Calculated properties

formula & symmetry & theory & result \\
\hline
Sr2Zn(OH)6 (strontium hexahydroxozincate) & P21/c & r2SCAN meta-GGA & average Sr vibrational frequency ω_av 132 cm⁻¹; average Zn vibrational frequency ω_av 159 cm⁻¹; average O vibrational frequency ω_av 349 cm⁻¹; average H vibrational frequency ω_av 1669 cm⁻¹ \\
ordered Sr3.5Ca0.5PtO6 & R32 & r2SCAN meta-GGA & average Sr vibrational frequency ω_av 146 cm⁻¹; average Ca vibrational frequency ω_av 255 cm⁻¹; average Pt vibrational frequency ω_av 190 cm⁻¹; average O vibrational frequency ω_av 387 cm⁻¹ \\
MgInGaS4 & I-4 & r2SCAN meta-GGA & average Mg vibrational frequency ω_av 255 cm⁻¹; average In vibrational frequency ω_av 126 cm⁻¹; average Ga vibrational frequency ω_av 181 cm⁻¹; average S vibrational frequency ω_av 250 cm⁻¹ \\
MgIn4SnSe8 & R3m & r2SCAN+rVV10 & average Mg vibrational frequency ω_av 224 cm⁻¹; average In vibrational frequency ω_av 105 cm⁻¹; average Sn vibrational frequency ω_av 100 cm⁻¹; average Se vibrational frequency ω_av 130 cm⁻¹ \\
LaScSi & I4/mmm & r2SCAN meta-GGA & average La vibrational frequency ω_av 96 cm⁻¹; average Sc vibrational frequency ω_av 166 cm⁻¹; average Si vibrational frequency ω_av 221 cm⁻¹ \\
CaSbAsO6 & P-31c & r2SCAN meta-GGA & average Ca vibrational frequency ω_av 205 cm⁻¹; average Sb vibrational frequency ω_av 243 cm⁻¹; average As vibrational frequency ω_av 314 cm⁻¹; average O vibrational frequency ω_av 490 cm⁻¹ \\
Ba2Ca2BiPO & I4mm & r2SCAN+rVV10 & average Ba vibrational frequency ω_av 82 cm⁻¹; average Ca vibrational frequency ω_av 185 cm⁻¹; average Bi vibrational frequency ω_av 77 cm⁻¹; average P vibrational frequency ω_av 177 cm⁻¹; average O vibrational frequency ω_av 300 cm⁻¹ \\
CuCrHfS4 & Cm & r2SCAN meta-GGA & average Cu vibrational frequency ω_av 120 cm⁻¹; average Cr vibrational frequency ω_av 215 cm⁻¹; average Hf vibrational frequency ω_av 107 cm⁻¹; average S vibrational frequency ω_av 266 cm⁻¹ \\
BaSnF4 (barium tin tetrafluoride) & P4/nmm & r2SCAN+rVV10 & average Ba vibrational frequency ω_av 100 cm⁻¹; average Sn vibrational frequency ω_av 133 cm⁻¹; average F vibrational frequency ω_av 235 cm⁻¹ \\
KNaSe & Pnma & r2SCAN+rVV10 & average K vibrational frequency ω_av 112 cm⁻¹; average Na vibrational frequency ω_av 165 cm⁻¹; average Se vibrational frequency ω_av 103 cm⁻¹ \\
Hf3O3N2 & Cm & r2SCAN meta-GGA & average Hf vibrational frequency ω_av 165 cm⁻¹; average O vibrational frequency ω_av 438 cm⁻¹; average N vibrational frequency ω_av 563 cm⁻¹ \\
ZnCrN2 & Pna21 & r2SCAN meta-GGA & DOS-weighted average phonon frequency ω_av 373 cm⁻¹; Debye temperature from the mean phonon frequency 716 K; width of the largest phonon bandgap 97 cm⁻¹; ZPE 69.4 meV/atom; heat capacity per unit mass at constant volume and 298 K 0.512 J g⁻¹ K⁻¹ \\
CrTiMoO6 & P42nm & r2SCAN+U & average Cr vibrational frequency ω_av 313 cm⁻¹; average Ti vibrational frequency ω_av 271 cm⁻¹; average Mo vibrational frequency ω_av 239 cm⁻¹; average O vibrational frequency ω_av 455 cm⁻¹ \\
Mg2RuH4 & Cmcm & r2SCAN meta-GGA & average Mg vibrational frequency ω_av 245 cm⁻¹; average Ru vibrational frequency ω_av 194 cm⁻¹; average H vibrational frequency ω_av 1063 cm⁻¹ \\
BaMo2O5(SeO3)2 & Cmc21 & r2SCAN meta-GGA & average Ba vibrational frequency ω_av 86 cm⁻¹; average Mo vibrational frequency ω_av 267 cm⁻¹; average Se vibrational frequency ω_av 251 cm⁻¹; average O vibrational frequency ω_av 435 cm⁻¹ \\
tetragonal CuRh2O4 & - & r2SCAN meta-GGA & DOS-weighted average phonon frequency ω_av 360 cm⁻¹; Debye temperature from the mean phonon frequency 691 K; width of the largest phonon bandgap 62 cm⁻¹; ZPE 67.0 meV/atom; heat capacity per unit mass at constant volume and 298 K 0.398 J g⁻¹ K⁻¹ \\
Ba2MgS3 & Pnma & r2SCAN+rVV10 & average Ba vibrational frequency ω_av 91 cm⁻¹; average Mg vibrational frequency ω_av 265 cm⁻¹; average S vibrational frequency ω_av 203 cm⁻¹ \\
Cu2MgGeTe4 & I-42m & r2SCAN+rVV10 & average Cu vibrational frequency ω_av 126 cm⁻¹; average Mg vibrational frequency ω_av 225 cm⁻¹; average Ge vibrational frequency ω_av 176 cm⁻¹; average Te vibrational frequency ω_av 112 cm⁻¹ \\
CuScZrS4 & Imma & r2SCAN meta-GGA & DOS-weighted average phonon frequency ω_av 213 cm⁻¹; Debye temperature from the mean phonon frequency 409 K; width of the largest phonon bandgap 0 cm⁻¹; ZPE 39.7 meV/atom; heat capacity per unit mass at constant volume and 298 K 0.482 J g⁻¹ K⁻¹ \\
FeH2P2O7 (iron(II) dihydrogen pyrophosphate) & C2/c & r2SCAN+U & average Fe vibrational frequency ω_av 196 cm⁻¹; average H vibrational frequency ω_av 1586 cm⁻¹; average P vibrational frequency ω_av 640 cm⁻¹; average O vibrational frequency ω_av 520 cm⁻¹ \\
NiMnS4 & C2/m & r2SCAN+rVV10 & average Ni vibrational frequency ω_av 239 cm⁻¹; average Mn vibrational frequency ω_av 225 cm⁻¹; average S vibrational frequency ω_av 259 cm⁻¹ \\
Er3Cu4Si4 & Immm & r2SCAN meta-GGA & average Er vibrational frequency ω_av 115 cm⁻¹; average Cu vibrational frequency ω_av 148 cm⁻¹; average Si vibrational frequency ω_av 293 cm⁻¹ \\
In2CrS4 & Imma & r2SCAN meta-GGA & DOS-weighted average phonon frequency ω_av 193 cm⁻¹; Debye temperature from the mean phonon frequency 371 K; width of the largest phonon bandgap 8 cm⁻¹; ZPE 35.9 meV/atom; heat capacity per unit mass at constant volume and 298 K 0.391 J g⁻¹ K⁻¹ \\
CuNi2IrO6 & R3 & r2SCAN+U & average Cu vibrational frequency ω_av 203 cm⁻¹; average Ni vibrational frequency ω_av 239 cm⁻¹; average Ir vibrational frequency ω_av 195 cm⁻¹; average O vibrational frequency ω_av 443 cm⁻¹ \\
Al(SO4)F & C2/c & r2SCAN meta-GGA & average Al vibrational frequency ω_av 424 cm⁻¹; average S vibrational frequency ω_av 720 cm⁻¹; average O vibrational frequency ω_av 555 cm⁻¹; average F vibrational frequency ω_av 374 cm⁻¹ \\
Cs2ZrCl6 & Fm-3m & r2SCAN+rVV10 & average Cs vibrational frequency ω_av 55 cm⁻¹; average Zr vibrational frequency ω_av 179 cm⁻¹; average Cl vibrational frequency ω_av 161 cm⁻¹ \\
Sr2Cu2CoO2Se2 & I4/mmm & r2SCAN meta-GGA & average Sr vibrational frequency ω_av 134 cm⁻¹; average Cu vibrational frequency ω_av 89 cm⁻¹; average Co vibrational frequency ω_av 184 cm⁻¹; average O vibrational frequency ω_av 345 cm⁻¹; average Se vibrational frequency ω_av 138 cm⁻¹ \\
niggliite (PtSn) & - & r2SCAN meta-GGA & average Pt vibrational frequency ω_av 103 cm⁻¹; average Sn vibrational frequency ω_av 130 cm⁻¹ \\
BeZnGe2As4 & I-4 & r2SCAN meta-GGA & average Be vibrational frequency ω_av 460 cm⁻¹; average Zn vibrational frequency ω_av 161 cm⁻¹; average Ge vibrational frequency ω_av 195 cm⁻¹; average As vibrational frequency ω_av 183 cm⁻¹ \\
PO2F (phosphorus dioxide fluoride) & P212121 & r2SCAN+rVV10 & average P vibrational frequency ω_av 637 cm⁻¹; average O vibrational frequency ω_av 531 cm⁻¹; average F vibrational frequency ω_av 387 cm⁻¹ \\
LuNb6Cl18 & R-3 & r2SCAN+rVV10 & average Lu vibrational frequency ω_av 104 cm⁻¹; average Nb vibrational frequency ω_av 209 cm⁻¹; average Cl vibrational frequency ω_av 204 cm⁻¹ \\
Ba2RhO4 & I41/acd & r2SCAN meta-GGA & DOS-weighted average phonon frequency ω_av 251 cm⁻¹; Debye temperature from the mean phonon frequency 481 K; width of the largest phonon bandgap 37 cm⁻¹; ZPE 46.6 meV/atom; heat capacity per unit mass at constant volume and 298 K 0.342 J g⁻¹ K⁻¹ \\